Task: estimate the r2SCAN result for MgCo₄Ga₃ (#166) (remark: without LO-TO splitting).
Answer: highest zone-center phonon frequency 366 cm-1

Q: What does PET-OMat-S (machine-learned potential) give for CaMnRuSi₂ (#119) (remark: without LO-TO splitting)?
A: The highest zone-center phonon frequency is 366 cm-1.

Task: estimate the PBEsol result for ordered Mg₀.₂Cd₀.₈S₀.₆Se₀.₄ (#160) (remark: without LO-TO splitting).
Answer: highest zone-center phonon frequency 355 cm-1

Task: estimate the PBEsol result for SnGe₄Si (#119) (remark: without LO-TO splitting).
Answer: highest zone-center phonon frequency 370 cm-1

Task: estimate the PBEsol result for La2Ir2Pt2P3 (I-4m2) (remark: without LO-TO splitting).
Answer: highest zone-center phonon frequency 448 cm-1

Q: What does PET-MAD-S 1.6 (machine-learned potential) give for ZrPtSi (#186) (remark: without LO-TO splitting)?
A: The highest zone-center phonon frequency is 331 cm-1.

Task: estimate the PBEsol result for CaNi4Sb2 (P42/mnm) (remark: without LO-TO splitting).
Answer: highest zone-center phonon frequency 252 cm-1

Task: estimate the PBEsol result for SrMg₄ (#87) (remark: without LO-TO splitting).
Answer: highest zone-center phonon frequency 278 cm-1

Q: What does PBEsol give for K2SCl4Br2 (I4/m) (remark: without LO-TO splitting)?
A: The highest zone-center phonon frequency is 346 cm-1.

Q: What does PET-OMat-S (machine-learned potential) give for Co3PtNi2 (P3m1) (remark: without LO-TO splitting)?
A: The highest zone-center phonon frequency is 282 cm-1.

Q: What does MACE-MPA-0 (machine-learned potential) give for InGa2Sb3 (C2221) (remark: without LO-TO splitting)?
A: The highest zone-center phonon frequency is 132 cm-1.

Q: What does SevenNet-0 (machine-learned potential) give for Ir₂PdSi₂ (#127) (remark: without LO-TO splitting)?
A: The highest zone-center phonon frequency is 406 cm-1.

Q: What does PBEsol give for SrNiAl₂ (#160) (remark: without LO-TO splitting)?
A: The highest zone-center phonon frequency is 366 cm-1.

Task: estimate the PBEsol result for ordered Hf₀.₇₅Ti₀.₂₅As (#156) (remark: without LO-TO splitting).
Answer: highest zone-center phonon frequency 288 cm-1

Task: estimate the PBEsol result for Cu₂ZrF₈ (#97) (remark: without LO-TO splitting).
Answer: highest zone-center phonon frequency 578 cm-1

Task: estimate the PET-MAD-S 1.6 (machine-learned potential) result for ScPt₃Al₂ (#194) (remark: without LO-TO splitting).
Answer: highest zone-center phonon frequency 332 cm-1

Task: estimate the PET-MAD-S 1.6 (machine-learned potential) result for ScIr₂Ga₄ (#166) (remark: without LO-TO splitting).
Answer: highest zone-center phonon frequency 255 cm-1

Q: What does PET-OMat-S (machine-learned potential) give for MgZrPdZn (#216) (remark: without LO-TO splitting)?
A: The highest zone-center phonon frequency is 250 cm-1.

Q: What does PBEsol give for MoPt₆Ni₅ (#71) (remark: without LO-TO splitting)?
A: The highest zone-center phonon frequency is 248 cm-1.

Q: What does SevenNet-0 (machine-learned potential) give for Sc₄SiSe₃ (#139) (remark: without LO-TO splitting)?
A: The highest zone-center phonon frequency is 360 cm-1.

Task: estimate the PET-MAD-S 1.6 (machine-learned potential) result for Tl₂TiCl₂Br₄ (#12) (remark: without LO-TO splitting).
Answer: highest zone-center phonon frequency 347 cm-1

Task: estimate the PBEsol result for PdNiAu₂Sn₆ (#14) (remark: without LO-TO splitting).
Answer: highest zone-center phonon frequency 225 cm-1

Q: What does PET-MAD-S 1.6 (machine-learned potential) give for K₂MgH₃F (#71) (remark: without LO-TO splitting)?
A: The highest zone-center phonon frequency is 1192 cm-1.

Task: estimate the PBEsol result for Pd₂Si (#129) (remark: without LO-TO splitting).
Answer: highest zone-center phonon frequency 449 cm-1